| formula | symmetry | system | theory | remark | result | experiment |
|---|---|---|---|---|---|---|
| Ti₄Cu₂O | Fd-3m | phosphorus atom occupying an oxygen lattice site, site fraction 1/4 | DFT (PBEsol) | - | substitution energy 4.59 eV | - |
| UPd₂S₄ | C2/c | - | TPSSh | doubtful | theoretical widest gap near the Fermi level 0.957 eV; theoretical gap between filled and empty levels 0.957 eV | - |
| Y₂PtGa₂ | - | (010) film, slab thickness of about 8 Å, indexed in the ordered cell, Ga atoms nearest the surface replaced with Ge | DFT (PBEsol) | - | work function 3.79 eV | - |
| Ag₂HgGeSe₄ | I-42m | (100) face, film thickness 8.8 Å | vdW-DF-C09 | - | electron affinity 4.96 eV | - |
| LaHfNbN₃ | P2₁/m | neutral lanthanum vacancy, simulation box of 24 atoms | HISS | - | density of states within about 0.4 eV of the Fermi level 0.268 states/eV per atom | - |
| Ba₂Al₄Si₃Ge | C222 | antimony atom occupying a silicon lattice site (5-fold site), site fraction 1/9 | SevenNet-0 (machine-learned potential) | doubtful: it relaxed to a cell whose proportions differ from the given one's by over 8% | substitution energy -0.19 eV | - |
| α-Ga2O3 | R-3c | - | rev-vdW-DF2 | - | theoretical widest gap near the Fermi level 2.852 eV; theoretical gap between filled and empty levels 2.852 eV | band gap 5.1 eV (α, corundum) |
| WMo₂Co₂ | I4mm | - | PET-OMat-S (machine-learned potential) | - | elastic constant C44 83.51 GPa; Poisson's ratio (Hill average) 0.348; longitudinal speed of sound in a polycrystal 5.375 km/s; transverse speed of sound in a polycrystal 2.594 km/s; elastic Debye temperature 362.1 K | - |
| Ta2Te3 | - | S substituting for Te (site 2 of 3) in a sheet, 1 in 18 | DFT (r2SCAN) | - | density of states within about 0.4 eV of the Fermi level 0.444 states/eV per atom | - |
| Sc₂SiSe | Cmcm | - | SevenNet-0 (machine-learned potential) | - | formation energy -1.25 eV/atom | - |
| MgPd₇Sb₂As₂ | C2/m | - | DFT (r2SCAN) | - | lattice constant a 5.510 Å; lattice constant b 5.510 Å; lattice constant c 15.30 Å | - |
| SrFeRuO6 | P312 | - | PBEsol+U | doubtful: the cell isn't fully relaxed | volume 13.5 Å³/atom | - |
| LiSnAs | R-3m | neutral Sn-on-As antisite, 24-atom cell | DFT (r2SCAN) | - | mean outward shift of the defect site's first shell of neighbours 0.086 Å; largest shift of a host atom 0.157 Å | - |
| BaTa2Se2S4 | Cm | - | hybrid DFT (HSE06) | - | density 5.192 g/cm³; mean distance to the nearest neighbour 2.427 Å; lattice constant a 11.89 Å; lattice constant b 4.720 Å; lattice constant c 9.553 Å; β of the conventional cell 110.4 ° | - |
| Sr2Au2Ge3 | Cmcm | - | hybrid DFT (HSE06) | - | density of states within about 0.4 eV of the Fermi level 0.263 states/eV per atom | - |
| LiYS₂ | R-3m | - | hybrid DFT (HSE06) | - | volume 20.2 Å³/atom | - |
| In₅As₂Sb₃ | Cm | selenium atom occupying an antimony lattice site (site 2 of 3), site fraction 1/9 | PET-MAD-S 1.6 (machine-learned potential) | - | substitution energy -0.72 eV | - |
| SrMgIrO₆ | P312 | - | DFT (r2SCAN) | - | formation energy -1.62 eV/atom | - |
| Ti2PdSi2 | P4/mbm | neutral Pd-on-Ti antisite, 30-atom cell, from the pure elements | DFT-LDA | doubtful: it includes the strain energy of another functional's geometry | formation energy 1.18 eV | - |
| BaRh2Si2 | P21/c | (010) surface, 13.3 Å film | DFT (PBEsol) | - | work function 3.58 eV | - |
| AgAl7 | Fm-3m | - | hybrid DFT (HSE06) | - | density of states within about 0.4 eV of the Fermi level 0.310 states/eV per atom | - |
| stannite Cu₂ZnGeS₄ | I-42m | arsenic atom occupying a germanium lattice site, site fraction 1/5 | DD-r²SCANH | - | theoretical gap between filled and empty levels 0.789 eV; net spin moment of the cell 1 μB; largest spin moment on one atom 0.136 μB | - |
| Cd₂ZnS₃ | Pmn2₁ | - | HSE03 | - | theoretical band gap 2.12 eV | - |
| PdCu₃ | I4/mmm | (100) face, film thickness 9.2 Å | r²SCAN+SOC | - | work function 4.71 eV | - |